Computed values

## ordered Ba2Mg0.5Zn0.5 [P4/mmm]
r2SCAN results
density of electronic states at εF: 0.95 per eV per atom

## Ga2Pd8Sb [C2/m]
r2SCAN results
average QTAIM charge of Pd: -0.25 e
average QTAIM charge of Ga: 0.68 e
average QTAIM charge of Sb: 0.61 e